Calculated properties

La$_{2}$PtAu$_{3}$Ga$_{4}$ in P-4m2; DFT-r2SCAN; La 5d projected DOS at the Fermi level (states/eV per La atom) 0.85; La 4f projected DOS at the Fermi level (states/eV per La atom) 0.089; Pt 5d projected DOS at the Fermi level (states/eV per Pt atom) 0.35; Au 5d projected DOS at the Fermi level (states/eV per Au atom) 0.11; Ga 4s projected DOS at the Fermi level (states/eV per Ga atom) 0.042; Ga 4p projected DOS at the Fermi level (states/eV per Ga atom) 0.45
Y$_{6}$Ir$_{5}$Pd in Immm; DFT-r2SCAN; Y 4d projected DOS at the Fermi level (states/eV per Y atom) 0.24; Ir 5d projected DOS at the Fermi level (states/eV per Ir atom) 0.35; Pd 4d projected DOS at the Fermi level (states/eV per Pd atom) 0.20
BaAg$_{2}$GaGe in P4/nmm; DFT-r2SCAN; Ba 5d projected DOS at the Fermi level (states/eV per Ba atom) 0.57; Ag 4d projected DOS at the Fermi level (states/eV per Ag atom) 0.092; Ga 4s projected DOS at the Fermi level (states/eV per Ga atom) 0.059; Ga 4p projected DOS at the Fermi level (states/eV per Ga atom) 0.66; Ge 4s projected DOS at the Fermi level (states/eV per Ge atom) 0.033; Ge 4p projected DOS at the Fermi level (states/eV per Ge atom) 0.78
Ru$_{6}$ZnGa$_{5}$ in Cmmm; DFT-r2SCAN; Ru 4d projected DOS at the Fermi level (states/eV per Ru atom) 1.39; Zn 3d projected DOS at the Fermi level (states/eV per Zn atom) 0.061; Ga 4s projected DOS at the Fermi level (states/eV per Ga atom) 0.012; Ga 4p projected DOS at the Fermi level (states/eV per Ga atom) 0.14
Mg$_{2}$CuN in Cmcm; DFT-r2SCAN; Cu 3d projected DOS at the Fermi level (states/eV per Cu atom) 0.049; N 2p projected DOS at the Fermi level (states/eV per N atom) 0.19
Ru$_{3}$Si in P4/mmm; DFT-r2SCAN; Ru 4d projected DOS at the Fermi level (states/eV per Ru atom) 0.73; Si 3p projected DOS at the Fermi level (states/eV per Si atom) 0.090
Nb$_{4}$GaSb$_{2}$ in I4/mcm; DFT-r2SCAN; Nb 4d projected DOS at the Fermi level (states/eV per Nb atom) 0.47; Ga 4s projected DOS at the Fermi level (states/eV per Ga atom) 0.004; Ga 4p projected DOS at the Fermi level (states/eV per Ga atom) 0.037; Sb 5s projected DOS at the Fermi level (states/eV per Sb atom) 0.009; Sb 5p projected DOS at the Fermi level (states/eV per Sb atom) 0.13
β-YbAlB$_{4}$; DFT-r2SCAN; Yb 5d projected DOS at the Fermi level (states/eV per Yb atom) 0.15; Yb 4f projected DOS at the Fermi level (states/eV per Yb atom) 1.11; Al 3p projected DOS at the Fermi level (states/eV per Al atom) 0.046; B 2p projected DOS at the Fermi level (states/eV per B atom) 0.11
Rh$_{2}$ZrSi in Cmcm; DFT-r2SCAN; Rh 4d projected DOS at the Fermi level (states/eV per Rh atom) 0.46; Zr 4d projected DOS at the Fermi level (states/eV per Zr atom) 0.60; Si 3p projected DOS at the Fermi level (states/eV per Si atom) 0.24
MgAu11 in Cmmm; DFT-r2SCAN; Au 5d projected DOS at the Fermi level (states/eV per Au atom) 0.086
Y$_{2}$InSi$_{2}$ in P4/mbm; DFT-r2SCAN; Y 4d projected DOS at the Fermi level (states/eV per Y atom) 0.38; In 5s projected DOS at the Fermi level (states/eV per In atom) 0.18; In 5p projected DOS at the Fermi level (states/eV per In atom) 0.13; Si 3p projected DOS at the Fermi level (states/eV per Si atom) 0.14
Ba$_{2}$Pt$_{5}$Si$_{4}$ in C2/m; DFT-r2SCAN; Ba 5d projected DOS at the Fermi level (states/eV per Ba atom) 0.48; Pt 5d projected DOS at the Fermi level (states/eV per Pt atom) 0.29; Si 3p projected DOS at the Fermi level (states/eV per Si atom) 0.46
ZrFe5P3 in Pnma; DFT-r2SCAN; Zr 4d projected DOS at the Fermi level (states/eV per Zr atom) 0.39; Fe 3d projected DOS at the Fermi level (states/eV per Fe atom) 0.58; P 3p projected DOS at the Fermi level (states/eV per P atom) 0.069
ScZrMnSi$_{2}$ in C2/m; DFT-r2SCAN; Sc 3d projected DOS at the Fermi level (states/eV per Sc atom) 0.42; Zr 4d projected DOS at the Fermi level (states/eV per Zr atom) 0.65; Mn 3d projected DOS at the Fermi level (states/eV per Mn atom) 0.48; Si 3p projected DOS at the Fermi level (states/eV per Si atom) 0.086
Ba$_{2}$MgPd$_{4}$Sb$_{3}$ in P-4m2; DFT-r2SCAN; Ba 5d projected DOS at the Fermi level (states/eV per Ba atom) 0.53; Pd 4d projected DOS at the Fermi level (states/eV per Pd atom) 0.33; Sb 5s projected DOS at the Fermi level (states/eV per Sb atom) 0.028; Sb 5p projected DOS at the Fermi level (states/eV per Sb atom) 0.60
ScMgPdSn in F-43m; DFT-r2SCAN; Sc 3d projected DOS at the Fermi level (states/eV per Sc atom) 0.69; Pd 4d projected DOS at the Fermi level (states/eV per Pd atom) 0.15; Sn 5s projected DOS at the Fermi level (states/eV per Sn atom) 0.012; Sn 5p projected DOS at the Fermi level (states/eV per Sn atom) 0.27
La$_{4}$SnTe$_{2}$Se in P2/m; r2SCAN+rVV10; La 5d projected DOS at the Fermi level (states/eV per La atom) 0.65; La 4f projected DOS at the Fermi level (states/eV per La atom) 0.12; Sn 5s projected DOS at the Fermi level (states/eV per Sn atom) 0.003; Sn 5p projected DOS at the Fermi level (states/eV per Sn atom) 0.15; Te 5s projected DOS at the Fermi level (states/eV per Te atom) 0.003; Te 5p projected DOS at the Fermi level (states/eV per Te atom) 0.070
YNiRhIn in F-43m; DFT-r2SCAN; Y 4d projected DOS at the Fermi level (states/eV per Y atom) 0.49; Ni 3d projected DOS at the Fermi level (states/eV per Ni atom) 1.09; Rh 4d projected DOS at the Fermi level (states/eV per Rh atom) 0.80; In 5s projected DOS at the Fermi level (states/eV per In atom) 0.038; In 5p projected DOS at the Fermi level (states/eV per In atom) 0.55
TaCo$_{3}$In$_{2}$ in P4/mmm; DFT-r2SCAN; Ta 5d projected DOS at the Fermi level (states/eV per Ta atom) 0.46; Co 3d projected DOS at the Fermi level (states/eV per Co atom) 0.33; In 5s projected DOS at the Fermi level (states/eV per In atom) 0.030; In 5p projected DOS at the Fermi level (states/eV per In atom) 0.13
CaIn$_{4}$Ga$_{2}$ in Cmmm; DFT-r2SCAN; Ca 3d projected DOS at the Fermi level (states/eV per Ca atom) 0.33; In 5s projected DOS at the Fermi level (states/eV per In atom) 0.17; In 5p projected DOS at the Fermi level (states/eV per In atom) 0.27; Ga 4s projected DOS at the Fermi level (states/eV per Ga atom) 0.060; Ga 4p projected DOS at the Fermi level (states/eV per Ga atom) 0.36
YCoC in P4/mmm; DFT-r2SCAN; Y 4d projected DOS at the Fermi level (states/eV per Y atom) 0.17; Co 3d projected DOS at the Fermi level (states/eV per Co atom) 0.62; C 2p projected DOS at the Fermi level (states/eV per C atom) 0.13
Ni$_{6}$Cu$_{5}$Al in Immm; DFT-r2SCAN; Ni 3d projected DOS at the Fermi level (states/eV per Ni atom) 0.84; Cu 3d projected DOS at the Fermi level (states/eV per Cu atom) 0.20; Al 3p projected DOS at the Fermi level (states/eV per Al atom) 0.20
TaNb4Mn5 in P4/mmm; DFT-r2SCAN; Ta 5d projected DOS at the Fermi level (states/eV per Ta atom) 0.14; Nb 4d projected DOS at the Fermi level (states/eV per Nb atom) 0.18; Mn 3d projected DOS at the Fermi level (states/eV per Mn atom) 0.28
Mg2Ag3Al in Cmmm; DFT-r2SCAN; Ag 4d projected DOS at the Fermi level (states/eV per Ag atom) 0.030; Al 3p projected DOS at the Fermi level (states/eV per Al atom) 0.35